Calculated properties

Compound & Case & Method & Remark & Minimum Mn-Ni distance [Å] & Minimum Mn-Al distance [Å] & Nearest-neighbor Mn-Mn distance (shortest) [Å] & Bader charge of the Mn solute [e] & Normal expansion relative to the clean grain boundary [Å] & Mn solute magnetic moment [Bohr magnetons] \\
\hline
substitutional Mn on the Ni site at the Σ5(210)[001] symmetric tilt grain boundary of CsCl-type NiAl & number of solute atoms per unit GB area = 5.45 nm⁻² & r²SCAN & the solute changed the boundary's structure & 2.51 & 2.60 & 2.86 & -0.05 & 0.32 & 3.50 \\